Computed values

Al1 N1 O1 Zn1(110) slab (space group Pmc2₁); r²SCAN; surface energy: 1.80 J/m²